(010)-oriented Zr$_2$Ta$_2$MoC$_5$ surface in Imm2, slab thickness = 9.0 Å; r2SCAN+rVV10; work function φ 3.49 eV
Be$_2$H$_3$BO$_5$ in P1, two-dimensional structure, 3-layer-thick film; rVV10 (remark: doubtful); work function φ 2.85 eV